According to LAK + Boltzmann transport with a constant mean free path, Ca$_{2}$Pd$_{3}$Sb$_{4}$ in I4/mmm (at the r2SCAN equilibrium geometry) (remark: the same calculation in r2SCAN missed its lab check; a component's sign depends on the scattering that is assumed; may not be converged; so anisotropic that a polycrystal's value can lie far from the mean) has a low-field ordinary Hall constant at 295 K for a field applied along the a direction (positive if hole-like) of 1.51 ×10⁻¹⁰ m³/C, a R$_{H}$ (ordinary, B → 0, B ∥ c, T = 295 K, negative if electron-like) of -0.470 ×10⁻¹⁰ m³/C and a low-field ordinary Hall constant at 295 K, averaged over field directions (positive if hole-like) of 0.848 ×10⁻¹⁰ m³/C.

According to PBE0-D3(BJ)//ωB97X-D3(BJ), the gas-phase oxidative addition Rh(C2H4)2(acac) + SiH4 → RhH(C2H4)2(SiH3)(acac) (acac: acetylacetonate) (remark: the same calculation in ωB97M-V missed its lab check on transition metals' reaction enthalpies) has an enthalpy change of the reaction at 298 K of -3.8 kJ mol⁻¹.